harmonic transition-state theory on optB88-vdW//rev-vdW-DF2 predicts that the surface reaction RuCl2(CO)3* + Si* ⟶ RuCl(CO)3* + SiCl* on the Ru(0001) slab (remark: the same calculation in rev-vdW-DF2 missed its lab check on barriers; only an estimate, as no saddle converged; further bonds break past the saddle) has a log10 of the forward rate constant in s⁻¹ at 200 °C, per site at unit coverages of 5.6, a log10 of the forward rate constant in s⁻¹ at 300 °C, per site at unit coverages of 6.7, a log10 of the forward rate constant in s⁻¹ at 400 °C, per site at unit coverages of 7.5 and a log10 of the reverse rate constant in s⁻¹ at 300 °C, per site at unit coverages of 3.4.
r²SCAN with HSE06 band edges gives F(C) in B4C (Cm, No. 8) (Wyckoff 2a site, 4-fold coordinated by B, mean neighbour distance 1.56 Å) (remark: a charge may not be stable; an unsure finite-size correction; the host's gap may be too narrow) an E(3+/+) - E_VBM of 0.06 eV and an E_CBM - E(3+/+) of 3.74 eV.
DD-PBE0 on HSE06 geometries gives C(O) in β-Ga2O3 (C2/m, No. 12) (charge +3, spin 1/2, on the O site with 3 Ga at a mean 1.91 Å, about C1 symmetry, nucleus: Ga with 4 O at 1.79 to 1.94 Å, 2.67 Å from the atom with the most spin) (remark: this charge is never the stable one) a ⁶⁹Ga quadrupolar coupling constant CQ of 37.4 MHz and a N↑ − N↓ in the atom's Voronoi cell of 0.008 electrons.
ωB97M-V//ωB97X-D3(BJ) gives gaseous MoCl2I (name: dichloroiodomolybdenum) an energy of the relaxed cation relative to the cation at the neutral geometry of -0.20 eV and a change in anion energy upon geometry optimization from the neutral structure of -0.65 eV.
B2GP-PLYP-D3(BJ)//ωB97X-D3(BJ) predicts that the gas-phase dissociation AlMe2Ph → AlMe2 + Ph (remark: not checked against measurements) has a BDE(0 K) of 4.06 eV.
r²SCAN-D4/SMD//B3LYP-D4 predicts that the aqueous cleavage of the Zr-N bond of Zr(OH)3-NHZr(OH)3 (a cluster model of the oxidised surface of a nitride of Zr) by HF2⁻ (3 further explicit waters, etchant at 1 mol/L, a path on which the metal first binds the new group) (remark: this method missed its lab check; the change with temperature is unreliable; rough, as its top isn't a saddle; the metal has fewer neighbors than in many solids, so may react far more easily than its film; the metal may hold too few waters; ωB97M-V's barriers on metals are below measured ones; forms with a further bridge, which can be much lower, were left out) has a log10 of the reaction rate per bond in 1/s from the Eyring equation at 80 °C with 1 M etchant of 3.8.
r2SCAN meta-GGA gives WSi2 (C11b) (211) twin boundary with Cu on Si sites (solute replacing Si at 2.0 Å from the GB plane, coverage of 1 atom per 0.85 nm²) (remark: not checked against measurements) a solute segregation energy, referenced to a substitutional site in bulk WSi2 (negative values favour segregation) of -0.42 eV.
r²SCAN+rVV10 on rescaled rev-vdW-DF2 geometries predicts that a single Sb-for-Mo substitution in the uppermost atomic plane of Mo(110) (remark: the same calculation in rev-vdW-DF2 missed its lab check on pure metals) has a substitution energy of Sb for Mo (Sb referenced to gas-phase SbH3 minus 3/2 H2, Mo to solid Mo) of -3.47 eV and an energy of segregation from the corresponding site 4.4 Å deep to this site (negative if favorable) of -2.78 eV.